Simulation summary

HSE06 hybrid DFT predicts that a vacancy of S beside a vacancy of S in the same plane in free-standing monolayer SnS (puckered) (remark: a further charge may be stable; a charge is only barely stable) has a stable charge state at midgap Fermi level of 0.00 e, an upper limit of the stable charge-state range of 2 e and a stable charge state, min. of -2 e. HSE06 hybrid DFT gives W substituting for Mo adjacent to V_S in free-standing monolayer 2H-MoS$_{2}$ a stable charge state at midgap Fermi level of 0.00 e, an upper limit of the stable charge-state range of 0.00 e and a stable charge state, min. of -1 e. HSE06 hybrid DFT predicts that Ti_S point defect in suspended monolayer 1T-SnS$_{2}$ (remark: a further charge may be stable) has a stable charge state at midgap Fermi level of 1 e, an upper limit of the stable charge-state range of 2 e and a stable charge state, min. of -1 e. rev-vdW-DF2 gives freestanding 2H-WS$_{2}$ (monolayer, 2% biaxial compressive strain) with one W interstitial inside the sheet a stable charge state at midgap Fermi level of 0.00 e. r2SCAN+rVV10 gives Al on Mo's site in free-standing monolayer 2H-MoTe2 a stable charge state at midgap Fermi level of 0.00 e. r2SCAN+rVV10 gives Ge substituting for N in free-standing single-layer h-BN a stable charge state at midgap Fermi level of 0.00 e. r2SCAN+rVV10 gives a single gallium atom adsorbed on a suspended GaSe monolayer a stable charge state at midgap Fermi level of 1 e. r2SCAN+rVV10 predicts that free-standing 2H-WSe$_{2}$ monolayer with an Co interstitial inside the layer has a stable charge state at midgap Fermi level of 0.00 e. HSE06 hybrid DFT gives F adsorbed on free-standing monolayer 1T-PtSe$_{2}$ a stable charge state at midgap Fermi level of 0.00 e, an upper limit of the stable charge-state range of 1 e and a stable charge state, min. of -1 e. r2SCAN+rVV10 predicts that Br_Se point defect in suspended monolayer InSe has a stable charge state at midgap Fermi level of 1 e. dielectric-dependent range-separated hybrid r2SCAN predicts that an extra Pd atom on the surface of free-standing pentagonal monolayer PdS$_{2}$ has a stable charge state at midgap Fermi level of 0.00 e, an upper limit of the stable charge-state range of 1 e and a stable charge state, min. of -1 e. dielectric-dependent range-separated hybrid r2SCAN predicts that an adatom of Sb on free-standing monolayer GaS has a stable charge state at midgap Fermi level of 0.00 e, an upper limit of the stable charge-state range of 1 e and a stable charge state, min. of -1 e. rev-vdW-DF2 predicts that interstitial Cr inside the layer in free-standing monolayer 2H-MoSe2 has a stable charge state at midgap Fermi level of 0.00 e. r2SCAN+rVV10 predicts that an adatom of F on free-standing monolayer phosphorene has a stable charge state at midgap Fermi level of 0.00 e. r2SCAN+rVV10 gives H_Se point defect in suspended monolayer 1T-ZrSe$_{2}$ a stable charge state at midgap Fermi level of 1 e. HSE06 hybrid DFT gives substitutional N on the S site in a freestanding puckered GeS monolayer a stable charge state at midgap Fermi level of -1 e, an upper limit of the stable charge-state range of 1 e and a stable charge state, min. of -1 e. dielectric-dependent range-separated hybrid r2SCAN gives W on an inner site of N in free-standing monolayer WSi2N4 a stable charge state at midgap Fermi level of 0.00 e, an upper limit of the stable charge-state range of 1 e and a stable charge state, min. of -1 e. r2SCAN+rVV10 predicts that Cu on Pd's site in free-standing monolayer PdSe2 (pentagonal) has a stable charge state at midgap Fermi level of 0.00 e. HSE06 hybrid DFT gives Y on Hf's site in free-standing monolayer 1T-HfS2 a stable charge state at midgap Fermi level of -1 e, an upper limit of the stable charge-state range of 1 e and a stable charge state, min. of -1 e. HSE06 hybrid DFT gives W_ads on the S surface of free-standing monolayer 2H-WSSe (Janus) a stable charge state at midgap Fermi level of 0.00 e, an upper limit of the stable charge-state range of 1 e and a stable charge state, min. of -1 e. rev-vdW-DF2 predicts that Br_Se point defect in suspended monolayer 1T-HfSe$_{2}$ has a stable charge state at midgap Fermi level of 1 e. HSE06 hybrid DFT predicts that free-standing ML β-ZrNCl containing one Re_Zr point defect (remark: a further charge may be stable) has a stable charge state at midgap Fermi level of 1 e, an upper limit of the stable charge-state range of 2 e and a stable charge state, min. of 0.00 e. HSE06 hybrid DFT gives Ir_Pt point defect in suspended monolayer 1T-PtS$_{2}$ a stable charge state at midgap Fermi level of -1 e, an upper limit of the stable charge-state range of 0.00 e and a stable charge state, min. of -1 e. rev-vdW-DF2 predicts that an adatom of O on free-standing monolayer antimonene (buckled honeycomb) has a stable charge state at midgap Fermi level of 0.00 e. dielectric-dependent range-separated hybrid r2SCAN gives Te_W defect in a free-standing 2H-WTe$_{2}$ monolayer a stable charge state at midgap Fermi level of 0.00 e, an upper limit of the stable charge-state range of 1 e and a stable charge state, min. of -2 e.